Within r²SCAN+rVV10, La₃SnN (space group No. 194) is found to have a magnetisation of 0.11 T and a spin polarisation at Fermi level of -27 %. BaAg₂MnBr₈ (space group No. 2) was studied in HSE06 hybrid DFT, where its theoretical band gap equals 0.97 eV.